Computed values

Compound; Space group; Theory; Result
K3SbO3; P213; HSE06 hybrid DFT; "calculated smallest direct gap 4.41 eV; bandgap calculated with spin–orbit coupling (SOC) 4.39 eV; calculated direct band gap with SOC 4.39 eV"
Bi2CrS4; C2/m; HSE06 hybrid DFT; calculated smallest direct gap 0.83 eV
GdCl3·6H2O; P2/c; HSE06 hybrid DFT; calculated smallest direct gap 7.00 eV
ThAl2Ba3O8; P-3m1, trigonal; HSE06 hybrid DFT; "calculated smallest direct gap 5.33 eV; bandgap calculated with spin–orbit coupling (SOC) 5.29 eV; calculated direct band gap with SOC 5.29 eV"
MnY2S4; Cmc21, orthorhombic; HSE06 hybrid DFT; calculated smallest direct gap 2.24 eV
TiCl3; C2/c, monoclinic; HSE06 hybrid DFT; calculated smallest direct gap 2.57 eV
CoMgCuO4; Imma, orthorhombic; HSE06 hybrid DFT; calculated smallest direct gap 2.48 eV
NaAgPb2Cl6; R3; HSE06 hybrid DFT; "calculated smallest direct gap 4.71 eV; bandgap calculated with spin–orbit coupling (SOC) 3.70 eV; calculated direct band gap with SOC 3.70 eV"